With rev-vdW-DF2, we obtain for CH3C(O)NCH2* → CH3C(O)NCH* + H* on Ru(10-15) a d_TS(C-H), breaking bond of 1.61 Å, an imaginary frequency of the transition state (magnitude, rigid slab) of 806 cm^-1, a q_ads(TS), net Bader charge of -0.82 e and a ZPE correction to the forward barrier of -0.14 eV.
Calculations on the reaction Rh(acac)(CO)2* → Rh(CH3C(O)CHC(CH2)O)(CO)2* + H* on Rh(111) precovered with 6.4 CH3 per nm² (1.57 nm² cell, acac: acetylacetonate) with rev-vdW-DF2 (remark: the barrier may be too high, as the path starts above the reactants' lowest state) yield a d_TS(C-H), breaking bond of 1.54 Å, an imaginary frequency of the transition state (magnitude, rigid slab) of 954 cm^-1, a q_ads(TS), net Bader charge of -0.67 e and a ZPE correction to the forward barrier of -0.18 eV.
With rev-vdW-DF2, we obtain for the dissociation of adsorbed HCOOH into adsorbed COOH and H on F-precovered Ir(111) (11.6 F atoms per nm²) (periodic surface cell of 1.03 square nanometres) a d_TS(C-H), breaking bond of 1.20 Å, an imaginary frequency of the transition state (magnitude, rigid slab) of 73 cm^-1, a q_ads(TS), net Bader charge of 0.21 e and a ZPE correction to the forward barrier of -0.07 eV.
With rev-vdW-DF2, we obtain for the reaction Mo(CH2CHCH2)* + O* → Mo(CH2CCH2)* + OH* on the Mo(111) surface a d_TS(C-H), breaking bond of 1.37 Å, a H–O distance in the transition state, forming bond of 1.26 Å, an imaginary frequency of the transition state (magnitude, rigid slab) of 1292 cm^-1, a q_ads(TS), net Bader charge of -1.26 e and a ZPE correction to the forward barrier of -0.17 eV.